Computed values

1. BaCaSn in P6₃mc: r²SCAN shifted to the HSE06 gap refractive index for 589 nm light polarised normal to the c axis 3.38, refractive index along the c axis at 589 nm 4.35
2. Bi₂CaMgNa₂ in Pmc2₁: r²SCAN shifted to the HSE06 gap + spin-orbit coupling refractive index na at 589 nm 3.94, refractive index along the b axis at 589 nm 4.04, refractive index along the c axis at 589 nm 4.20
3. Cl₃HgTl in Pnma: r²SCAN+rVV10 shifted to the HSE06 gap refractive index na at 589 nm 2.10, refractive index along the b axis at 589 nm 2.12, refractive index along the c axis at 589 nm 2.24
4. F₉O₃V₄ in P1: r²SCAN+U shifted to the HSE06 gap refractive index (589 nm, 53° from c) 1.95, 589 nm refractive index along an indicatrix axis inclined at 32° to a 2.09, refractive index (589 nm, 37° from c) 2.18
5. Ag2SnTeSe2 in Cmc21: r²SCAN+rVV10 shifted to the HSE06 gap refractive index na at 589 nm 3.22, refractive index along the b axis at 589 nm 3.11, refractive index along the c axis at 589 nm 2.81
6. C₁₅H₁₇N₃O₄S in P2₁: r²SCAN+rVV10 shifted to the HSE06 gap refractive index along the b axis at 589 nm 1.63, refractive index (589 nm, nearly ⊥ ab plane) 1.78, 589 nm refractive index along an indicatrix axis inclined at 7° to a 1.90
7. NaCaTaO4 in Cmcm: r²SCAN shifted to the HSE06 gap refractive index na at 589 nm 1.76, refractive index along the b axis at 589 nm 1.81, refractive index along the c axis at 589 nm 1.79
8. ZnPuF6·3H2O in C2/c: r²SCAN shifted to the HSE06 gap RI at 589 nm (vibration direction 3° from b) 1.56, refractive index (589 nm, 29° from c) 1.57, 589 nm refractive index along an indicatrix axis inclined at 31° to a 1.60
9. C18H14F4I2N2S2 in P-1: r²SCAN+rVV10 shifted to the HSE06 gap refractive index na at 589 nm 1.59, RI at 589 nm (vibration direction 23° from b) 1.98, refractive index (589 nm, 33° from c) 2.08
10. Na2Ti4O9 in C2/m: r²SCAN shifted to the HSE06 gap refractive index along the b axis at 589 nm 2.05, 589 nm refractive index along an indicatrix axis inclined at 38° to a 2.06, refractive index (589 nm, 21° from c) 2.14
11. AsO₄Ta in Pc: r²SCAN shifted to the HSE06 gap refractive index (589 nm, 28° from c) 2.14, refractive index along the b axis at 589 nm 2.20, 589 nm refractive index along an indicatrix axis inclined at 39° to a 2.29
12. (CH₃NH₃)₂AgRuCl₆ in P1̄: r²SCAN+rVV10 shifted to the HSE06 gap RI at 589 nm (vibration direction 43° from b) 1.87, refractive index (589 nm, 20° from c) 1.97, 589 nm refractive index along an indicatrix axis inclined at 16° to a 1.99